Simulation summary

[HSE03] intermetallic BaMgPt₂Zn (space group I4̄m2), Au substituting for Pt, 1 in 10: density of states within about 0.4 eV of the Fermi energy = 0.324 states/eV per atom
[r2SCAN] Cl₅Cs₂FIr (space group I4mm), neutral Cl monovacancy (site 1 of 2), 36-atom cell: density of states within about 0.4 eV of the Fermi energy = 0.474 states/eV per atom, near-E_F spin polarization = -47.56 %, cell spin magnetic moment = 2.999 Bohr magnetons, largest on-site spin moment = 0.511 Bohr magnetons
[PBEsol] barium magnesium palladium antimonide Ba₂MgPd₄Sb₃ (space group P4̄m2), neutral Pd monovacancy (site 1 of 3), 40-atom cell, from the pure elements: formation energy E_f = 1.14 eV
[HSE06] cobalt aluminum silicide Co₃Al₂Si (space group P4/mmm), (110)-oriented surface, 7.9 Å film: calculated energy band gap = 0.00 eV
[N12] intermetallic YPd₄Zn₈ (space group C2/m), neutral Y-on-Pd antisite, 26-atom cell: density of states within about 0.4 eV of the Fermi energy = 0.439 states/eV per atom
[r2SCAN] intermetallic CoPtNiAl₃ (space group P4/mmm), Pd substituting for Ni, 1 in 8: density of states within about 0.4 eV of the Fermi energy = 0.414 states/eV per atom
[r2SCAN+SOC] intermetallic ScTiNi (space group Pnma): density of states within about 0.4 eV of the Fermi energy = 0.726 states/eV per atom
[HSE06] vanadium oxide V₈O (space group P4₂/mnm): formation energy per atom = -0.56 eV per atom
[optB88-vdW] L12 AuCu3 (space group Pm-3m), Ti substituting for Au, 1 in 8 (remark: doubtful: it includes the strain energy of another functional's geometry): substitution energy = 0.15 eV
[PET-OMAD-S (machine-learned potential)] intermetallic BaSrAu₃ (space group Amm2): formation energy per atom = -0.65 eV per atom
[SevenNet-0 (machine-learned potential)] LiCu2AgZrSe4 (space group P-42m): bulk modulus B_0 = 39 GPa
[PET-OMat-S (machine-learned potential)] intermetallic Co₂PtNi₂Al₃ (space group Cmmm), neutral Co monovacancy, 32-atom cell, from the pure elements: formation energy E_f = 0.65 eV
[r2SCAN] cesium potassium mercury arsenide Cs₂K₂HgAs₂ (space group R3̄m), neutral Hg-on-As antisite, 28-atom cell: cell spin magnetic moment = 1 Bohr magnetons, largest on-site spin moment = 0.068 Bohr magnetons
[HSE06] intermetallic YRh₂PdGa₄ (112̄0) (space group R3̄m), 8.4 Å film (remark: doubtful: it includes the strain energy of another functional's geometry): surface formation energy = 1.36 J/m²
[LDA] intermetallic Nb₂Ir₂In (100) (space group P4/mbm), 7.7 Å film: density of states within about 0.2 eV of the Fermi energy = 0.917 states/eV per atom
[r2SCAN+SOC] intermetallic HfZrAg (space group I4mm): calculated energy band gap = 0.00 eV
[MACE-MPA-0 (machine-learned potential)] indium gallium aluminum phosphide InGa₂Al₃P₆ (space group P3m1), neutral Ga monovacancy (site 2 of 2), 48-atom cell, from the pure elements: formation energy E_f = 3.13 eV
[PET-OMAD-S (machine-learned potential)] Al₂GaIn₅N₂P₆ (space group Cm): speed of sound (longitudinal, polycrystalline) = 5.342 km s⁻¹, shear sound speed (polycrystalline) = 2.840 km s⁻¹, Debye temperature from elastic constants = 343.4 K
[HSEsol] Hf4InSn (space group P4/mcc), (101) surface, 4.3 Å film: electron work function = 4.19 eV
[LDA] Y10Sn3As3 (space group P-62m), neutral Sn-on-As antisite, 32-atom cell: density of states within about 0.4 eV of the Fermi energy = 0.740 states/eV per atom
[PBEsol] strontium zinc cadmium oxide Sr₄ZnCdO₆ (space group C2/m): CBM effective mass = 0.39 m₀
[r2SCAN] ZrSiO4 (space group I41/amd), Ga substituting for Si, 1 in 6: substitution energy = 6.33 eV
[vdW-DF] A15 Nb3Sn (space group Pm-3n): density of states within about 0.4 eV of the Fermi energy = 1.187 states/eV per atom
[r2SCAN] Y2PdCu3Ga4 (space group P-4m2): lattice constant a = 4.117 Å, unit-cell parameter c = 10.11 Å